Calculated properties

compound	symmetry	system	theory	remark	result	observed
Ge1 Si3 Ti3 Zr1	Pm, no. 6	-	r2SCAN meta-GGA	-	shortest distance from Si to its first shell of neighbours 2.392 Å; longest distance from Si to its first shell of neighbours 2.918 Å	-
C14H12N2O4	P-1	-	HSE06+D3(BJ)	-	computed band gap 4.03 eV	-
Al2 N1 P1	Amm2, no. 38	-	rev-vdW-DF2	without LO-TO splitting	top optical phonon 711 cm⁻¹	-
Ag2 O4 Pb1 Sn1	P-6m2, no. 187	at 12 GPa	r2SCAN meta-GGA	-	change in volume -9.571 %	-
Ag2 Al1 Cu1 Sc4	R-3m, no. 166	-	PET-OMat-S (machine-learned potential)	-	elastic constant C44 29.65 GPa; Poisson's ratio (Hill average) 0.318; longitudinal speed of sound in a polycrystal 4.889 km/s; transverse speed of sound in a polycrystal 2.526 km/s; elastic Debye temperature 313.1 K	-
Ba1 Co3 O4	Cmmm, no. 65	-	PET-OMat-S (machine-learned potential)	-	bulk modulus 61 GPa	-
C18H14O2Se2	P-1, no. 2	-	AK13	-	computed smallest direct gap 1.290 eV	-
C1 Cr2 La2 Si2	I4/mmm, no. 139	at 6 GPa	GGA-PBEsol	-	density of states within about 0.2 eV of the Fermi level 0.895 states/eV per atom	-
tetragonal BaTiO3	-	+2.4% uniaxial strain along [110], other dimensions held	HSE06 hybrid DFT	-	computed band gap 3.08 eV	BaTiO3 (P4mm): band gap 3.3 eV (n-type)
Al4 As5 B1	I-4m2, no. 119	-	GGA-PBEsol	-	hole mass (harmonic mean over directions) 0.231 m_e	-
As1 B1 N4 Si1	R3, no. 146	on the lattice of BSiPN4	HSE06+BSE	-	binding energy of the lowest direct exciton 1.042 eV; energy of the lowest bright exciton 5.256 eV; refractive index at 589 nm with excitons 1.991	-
Ag2 Ga2 Se1 Te3	Fmm2, no. 42	-	PET-MAD-S 1.6 (machine-learned potential)	-	volume 25.4 Å³ per atom	-